compound  space group  system  theory  remark  result
shorted capacitor of wurtzite Al0.67Sc0.33N (0001) on Al(111) and under Ru(0001)  -  8 cation planes thick, ordered alloy with zigzag chains of the rarer cation, fcc Al and hcp Ru strained to fit the film, abrupt single-domain model, polarized away from the top interface  LDA on r²SCAN+rVV10 geometries  not checked against measurements  through-thickness electric field in the film (positive along P, negative against it) -1.9 MV/cm
pristine Ta(110)  -  O atom (bonded to H and C, and to Ta of the surface) of intact adsorbed acetylacetone (enol), coverage 0.81 per nm²  PBEsol ΔSCF on r²SCAN+rVV10 geometries  its lab check passed, but had no case like this  O 1s binding energy (referenced to the Fermi level, calibrated to one measured line) 533.67 eV
amorphous gallium-zinc oxide (5:1 Ga:Zn)  -  Zn atom (bonded to 4 O at 1.96 to 2.07 Å), defect-free, quenched sample 8  HSE06 on r²SCAN geometries  such values missed their lab check; a learned potential made the glass; the sign means little, as η is near 1  ⁶⁷Zn C_Q -18.1 MHz
(2×2)-O/Ru(0001) (0.25 ML, hcp hollow)  -  C atom (bonded to 2 H, N and C; one of 2 alike) of intact adsorbed SiH3(NEt2), coverage 0.99 per nm²  PBEsol ΔSCF on r²SCAN+rVV10 geometries  its lab check passed, but had no case like this; at best metastable, as a reacted form is lower; the hole is probably overscreened in this small cell  C 1s binding energy (referenced to the Fermi level, calibrated to one measured line) 285.60 eV
the gas-phase dissociation Cr(CO)4(N2) → Cr(CO)3(N2) + CO  -  -  PBE0-D3(BJ)//ωB97X-D3(BJ)  not checked against measurements  bond dissociation energy (BDE) at 0 K 1.72 eV
porous carbon-doped oxide (SiCOH) with a methyl-to-silicon ratio of 2:3 (Si27C18O45H54 supercell)  -  reaction Si-O + CH3OH → Si-OCH3 + H-O of one molecule with one Si-O bond, at one 1.64 Å bond picked for a low transition state, with the attacked Si bonded to 3 O and 1 C, and the leaving O to 2 Si at an angle of 128° to the bond  rev-vdW-DF2 on r²SCAN+rVV10 geometries  barely checked against measurements; the glass is a bond-switching model; probably about 0.2 eV too low, to judge by coupled cluster on molecules  reaction barrier measured from the free molecule and the empty glass 0.83 eV; barrier to reaction from the molecule's energetically most favourable state beside the bond 1.21 eV
an O vacancy near the interface of HfO2/SiO2 on Si0.75Ge0.25(001) strained to Si  -  0.3 Å into the Si0.75Ge0.25 from interface 1, the upper (001) face of Si0.75Ge0.25 against SiO2, total charge 0, reaction: Si-Si + H2S → Si-SH + H-Si  HSE06  one path at one site in one model; an end point may not be fully relaxed; the path dips below its end; not checked against measurements  FS energy referenced to the separated reactants, neutral site and gas-phase H2S 0.74 eV
InGaZnO4 (R3m) with As on 11.1% of the Ga sites (1.4×10²¹ cm⁻³)  -  crystal with Ga and Zn in separate layers, periodic array of neutral dopants, at the undoped r2SCAN lattice, site symmetry m, no spin-orbit coupling  TASK on r²SCAN geometries  not checked against measurements; another form is close in energy, and other methods may prefer it  calculated E_g between filled and empty bands (doped supercell, sampled k-points) 1.733 eV
Nb4N3  I4/mmm, no. 139  Zn_i diffusion  r2SCAN  -  Q_Bader(Zn), lowest-energy state -0.89 e; magnetic moment of Zn in the lowest-energy state 0 Bohr magnetons; ΔV_rel (ground state) 12.5 Å3; d_min(Zn-Nb) in the lowest-energy configuration 2.36 angstrom
[Zr(C2H3O2)(OH)2(H2O)5]⁺ in aqueous solution  -  dodecahedral, singlet, ligand bound by 1 carboxyl O; ligand, in any protonation state: acetate  ωB97M-V/SMD//B3LYP-D4 with 12 explicit outer waters  -  total IAO charge of the explicit outer hydration shell 0.25 e
product complex of the gas-phase abstraction WH2Cp2 + O → WHCp2 + OH  -  triplet  ωB97X-D3(BJ)  -  length of the W–H bond that is cleaved in the reaction 2.54 angstrom; W-H MBO (bond broken on reaction) 0.04; O–H distance (bond formed in the reaction) 0.96 angstrom; bond order (Mayer) of the O–H bond formed on going from reactants to products 0.94
(101) surface of α-cristobalite SiO2 with a single-silanol density of 4.9 nm⁻²  -  Br atom (in Br2Sb; bonded to Sb; one of 2 alike) of the adsorbed product of the step O-H* + SbBr3 → O-SbBr2* + HBr, coverage 0.61 per nm²  r²SCAN+rVV10  the product may have lower forms  d(Br–Sb) 2.52 angstrom; vertical offset Δz from the highest non-H atom of the pre-adsorption surface 2.2 angstrom
zinc blende cadmium(II) telluride  F-43m, no. 216  Te_i, net spin 1 μB at charge +1 and 0 μB at charge 0  HSE06  such barriers missed their lab check, and real ones can be far lower  Marcus barrier for hole capture in charge state 0 0.00 eV
monoclinic ZrO2  P21/c  C on O's site next to Ti on Zr's site, charge -1, spin 1/2, on the O site with 4 Zr at a mean 2.21 Å, about C1 symmetry, nucleus: O with 3 Zr at 2.05 to 2.17 Å, 2.98 Å from the atom with the most spin  DD-PBE0 on HSE06 geometries  this charge is never the stable one  a_iso(¹⁷O) -6.57 MHz; A_dip(¹⁷O) (A∥ = A_iso + 2A_dip) -3.40 MHz; ¹⁷O nuclear quadrupole coupling e²Qq/h -0.65 MHz; net unpaired spin inside the atomic Voronoi polyhedron 0.024 electrons
amorphous gallium-zinc oxide (1:2 Ga:Zn)  -  Ga atom (with a share of the trapped electrons; neighbours O at 1.84, 1.91 and 1.94 Å; nearest metal Ga at 2.47 Å; 2.56 Å from the defect) at interstitial H (charge -1; as a hydroxyl; nearest metals Zn at 2.4 Å, Zn at 2.5 Å, Ga at 2.6 Å, Zn at 2.7 Å and Ga at 3.2 Å)  HSE06 ΔSCF on r²SCAN geometries  not checked against measurements; a learned potential made the glass; the structure isn't a minimum in HSE06; metals trap two of the electrons, and in HSE06 such forms are almost never as stable as charge +1; includes a lasting rearrangement of the glass; without the cell's charged background, about 0.2 eV higher per unit of positive charge  XPS chemical shift ΔE_b of the Ga 2p level relative to its mean in the defect-free film -0.02 eV
originally adsorbate-free Si(111) in the (2×2) adatom/rest-atom reconstruction, with 5.2 Cl nm⁻² added by adsorption  -  1.53 nm² cell  r²SCAN+rVV10  a rebuilt layer, which a real surface needn't reach  Q_Bader (mean, before modification) of surface Si that ends up bonded to 1 added Cl 0.02 e; q_Si from Bader analysis, averaged over surface Si with 1 bonded added Cl, after modification 0.70 e; d_bb(Si–Si), mean over intact back bonds, before modification, surface Si bonded to 1 added Cl 2.389 angstrom; final mean length of surviving Si–Si back bonds at surface Si coordinated by 1 added Cl 2.371 angstrom
hydroxylated (0001) surface of α-Al2O3 at a bridging OH coverage of 15.3 nm⁻²  -  band of the bend of OH bonded to two Al (the highest in wavenumber of 3 such; one mode per cell) at the reacting site after the step O-H* + SiPh(OMe)3 → O-SiPh(OMe)2* + MeOH, 1.4 nm² cell  PBEsol  such values missed their lab check in r2SCAN+rVV10; the product may have lower forms  harmonic frequency 992 1/cm
ordered Hf0.5Zr0.5O2  Pc, no. 7  F_O-W_Hf associate, polar orthorhombic phase, Hf and Zr in alternate (001) planes, charge 0, spin 3/2, on the O site with 2 Hf and 1 Zr at a mean 2.11 Å, about C1 symmetry, nucleus: W with 5 O at 2.04 to 2.16 Å and 1 F at 2.20 Å, part of the defect and with the most spin  PBEsol on HSE06 geometries  transition-metal guests' couplings missed their lab check; the orbital term is left out, and may be large; the isotropic part lacks core polarization  b(¹⁸³W) (hyperfine tensor with A∥ = a + 2b) 3.00 MHz
bare Pt(111)  -  ordered monolayer of the phosphonic acid C8H19O3P (R-PO(OH)2 → RPO3* + H2, R = octyl), 4.28 molecules per nm², 2 per cell  r²SCAN+rVV10 on rev-vdW-DF2 geometries  not checked against measurements  SAM formation energy per molecule vs the unfunctionalized surface and gas-phase precursor (negative if exothermic) -0.66 eV; φ (uncoated substrate) 5.84 eV
low-density amorphous InGaZnO4 (4.75 g/cm³)  -  O atom (neighbours Ga at 1.99 Å (which has 5 O), Ga at 2.00 Å (5 O), In at 2.22 Å (5 O), In at 2.27 Å (6 O)), defect-free, quenched sample 5, 1 eV broadening, energy scale calibrated to ZnO's measured peak  LAK with a full core hole on r²SCAN geometries  not checked against measurements; a learned potential made the glass  O K-edge XAS peak cross-section (1st of 3 peaks) 1.09 Mb; peak absorption cross section at the oxygen K edge (2nd peak out of 3) 0.75 Mb; O K-edge absorption cross section at the 3rd of 3 peaks 0.89 Mb
interstitial hydrogen in amorphous indium aluminum zinc oxide (In:Al:Zn = 3:1:2)  -  154-atom sample no. 4, Fermi level at the conduction band minimum, against ½H2  HISS  a learned potential made the glass; not checked against measurements; includes a lasting rearrangement of the glass  formation energy of a hydroxyl with two nearby trapped electrons at the most stable site in charge state -1 -0.42 eV
w-aluminium nitride  -  Ca_Al-Vac_Al associate, net spin 1 μB at charge -1 and 2 μB at charge -2, in a metastable form at charge -2  r2SCAN  the spin is unsure; a lower electronic state was found; the pair isn't bound at some charges; such energies were too low in their lab check  E_em for electron capture at q = -1 (vertical, if radiative) 0.14 eV; vertical photoionization energy for electron emission from charge state -2 2.55 eV; vertical emission energy for radiative hole capture at charge state -2 2.36 eV; vertical optical ionization energy, hole to the valence band, initial charge state -1 4.76 eV
H-terminated Ge(100)-(2×1) (one H per dimer atom)  -  C atom (in C9H17N2Zr; bonded to H, 2 C and Zr; one of 5 alike) of the adsorbed product of the step Ge-H* + ZrCp(NMe2)3 → Ge-Zr(C5H5)(NMe2)2* + HNMe2, coverage 0.78 per nm²  r²SCAN ΔSCF on r²SCAN+rVV10 geometries  not checked against measurements; the product may have lower forms  ΔE_B(C 1s) relative to C(H, 2 C, Zr) in gaseous ZrCp(NMe2)3 -0.19 eV; initial-state part of the C 1s shift (relative to C bonded to H, 2 C and Zr in gaseous ZrCp(NMe2)3) 1.05 eV; final-state (screening) part of the C 1s shift (relative to C bonded to H, 2 C and Zr in gaseous ZrCp(NMe2)3) -1.24 eV
interstitial B at the coincidence interface of Al-terminated θ-CuAl2(001) with Ti(0001)  -  one solute atom per 1.08 nm², matched at 3:15 surface cells, rotated by 15°, Ti strained by 0.1% and -3.6%  RPBE  the same calculation in r2SCAN missed its lab check; an idealized interface, with no sites tried inside the Ti; the partner has distorted; may depend strongly on the coverage; the interface was relaxed in a higher electronic state; a lower, rearranged form isn't counted; the conductor would break within itself first; the fracture surfaces are metastable  ΔW_sep per solute atom (Rice-Wang), solute on the Ti fracture surface, negative for embrittlement 0.38 eV
HfO2 (hafnium dioxide)  Pca21, no. 29  Sc_Hf-Vac_O associate, charge +2, spin 1/2, on the O site with 3 Hf at a mean 2.10 Å, about C1 symmetry, nucleus: Sc with 6 O at 2.05 to 2.26 Å, part of the defect, 2.26 Å from the atom with the most spin  r²SCAN on HSE06 geometries  the electron may be partly the host's own  net unpaired spin inside the atomic Voronoi polyhedron -0.009 electrons
subsurface interstitial C under the Si/Ti-terminated C54-TiSi2(131) surface  -  axes a < b < c, 1.4 C atoms/nm², most stable site 2.15 to 4.3 Å deep  BEEF-vdW on rescaled rev-vdW-DF2 geometries  the same calculation in rev-vdW-DF2 missed its lab check on pure metals  ΔE_abs of C vs. gas-phase CH4 − 2 H2 (negative = exothermic) 2.96 eV; E − E(C on surface) 1.16 eV
unmodified WO3(001) in the monoclinic phase  -  ordered monolayer of the carboxylic acid C12H22O2 (R-COOH → RCOO* + H*, R = undec-10-enyl, H* on a surface anion)  rev-vdW-DF2  not checked against measurements; a small difference, which magnifies errors; at one density or more, protons moved, so the layer isn't quite the equation's product  ΔE_rxn per additional molecule for a coverage change from 1.84 to 3.69 nm⁻² (exothermic if negative) -2.1 eV
NbSi2 (niobium disilicide)  P6222, no. 180  oxygen trapped by the niobium vacancy, O next to 3 Si, including the vacancy's formation, O taken from H2O with release of H2, removed Nb referred to the pure element  r²SCAN+rVV10 on rescaled r²SCAN geometries  not checked against measurements  solution energy E_sol excluding zero-point energy 4.45 eV; ZPE-corrected solution energy (ZPE from r2SCAN) 4.23 eV
amorphous indium-gallium oxide (1:2 In:Ga)  -  In atom (bonded to 6 O; 3.90 Å from the defect) at an O vacancy (charge +2; the missing O was bonded to 2 Ga; nearest metals Ga at 1.9 Å, Ga at 2.7 Å, Ga at 2.8 Å, In at 2.8 Å and Ga at 3.1 Å)  HSE06 on r²SCAN geometries  such values missed their lab check, which had only other elements; a learned potential made the glass  ¹¹⁵In C_Q 168 MHz
bare Ir(111) surface  -  band of the umbrella of CH3 bonded to Al and Ir (one mode per cell) at the reacting site before the step Cl* + AlMe2* → AlMe2Cl (earlier: AlMe2Cl monomer dissociates at its bond to Cl), 1.0 nm² cell  rev-vdW-DF2  not checked against measurements  infrared band strength per cell for out-of-plane polarisation 0.3 km/mol
•C(C)_3 defect near the interface of SiO2 on diamond(111)  -  0.7 Å into the diamond from interface 1, total charge 0, reaction: C• + H2 → C-H + H  HISS + transition-state theory with a kT/h prefactor  one path at one site in one model; not checked against measurements  log10(k_f/s⁻¹) with zero-point energy correction at 125 °C 5.8; log10(k_f/s⁻¹) with zero-point energy correction at 400 °C 8.9; zero-point-corrected log10 of the reverse reaction rate in s⁻¹ at 125 °C 5.3; zero-point-corrected log10 of the reverse reaction rate in s⁻¹ at 400 °C 8.6
V_O–F pair near the amorphous Al2O3/β-Ga2O3(-201) heterointerface  -  3.1 Å into the amorphous Al2O3 from interface 1  r2SCAN  one site in one model; shallow levels aren't counted  stable charge across the gap of β-Ga2O3 1 e